DFT results

Within HSE06, a V_Sb[0] center (site 2 of 2) in ordered Cs₀.₅K₀.₅MgSb in P4mm (cell size N_atoms = 24) is found to have a theoretical largest gap near EF of 0.778 eV and a theoretical energy gap between occupied and unoccupied states of 0.000 eV.

Within PBEsol+DMFT, L12 Fe3Ga in Pm-3m is found to have a largest lasting magnetic moment of any d shell in the paramagnetic regime of 1.642 μ_B and a largest instantaneous d-shell magnetic moment of 2.253 μ_B.